Simulation summary

gaseous VO(OMe)2⁻, triplet, anion of: dimethoxooxovanadium | ωB97X-D3(BJ) | shortest centre–ligand V–O bond distance 1.626 angstrom | longest center-to-ligand V–O distance 1.905 angstrom | minimum O-V-O angle 114 deg | largest ∠O–V–O 124 deg